Compound; Symmetry; Functional; Vzz(Pt) [×10²¹ V/m²]; ηQ(Pt)
PtSr3Ba; Pmn21, no. 31; r²SCAN+rVV10; 10.9; 0.20